Formula & System & Functional & Remark & Work function [eV] \\
\hline
AgGaSSe & two-dimensional crystal & PBE & doubtful & 5.61 \\
ordered TiTe$_{1.5}$S$_{0.5}$ & two-dimensional crystal, +3% biaxial strain in its plane & WC & doubtful & 5.22 \\
TaWS$_2$Se$_2$ & two-dimensional crystal & r²SCAN & doubtful & 5.85 \\
HfMoS$_4$ & two-dimensional crystal & r²SCAN & doubtful & 5.85 \\